Calculated properties

HfAgZn6 (space group P4/mmm) by PET-MAD-S 1.6 (machine-learned potential) => K0 96 GPa
monoclinic Zn8S6TeSe (space group Pm) by Stillinger-Weber (force field) => K0 90 GPa
trigonal In2GeSTe2 (space group P3m1) by PET-MAD-S 1.6 (machine-learned potential) => K0 30 GPa
tetragonal sodium lanthanum zirconium oxide (NaLaZr2O6) (space group P4/mmm) by MACE-MPA-0 (machine-learned potential) => K0 166 GPa
monoclinic RhCu11 intermetallic (space group C2/m) by r²SCAN => K0 171 GPa
tetragonal RuRhCo2Al4 intermetallic (space group I4/mmm) by GGA-PBEsol => K0 204 GPa
rhombohedral calcium palladium sulfide (Ca4PdS6) (space group R-3c) by SevenNet-l3i5+D3(BJ) (machine-learned potential) => K0 58 GPa
tetragonal Y2Zn2In intermetallic (space group P4/mbm) by GGA-PBEsol => K0 71 GPa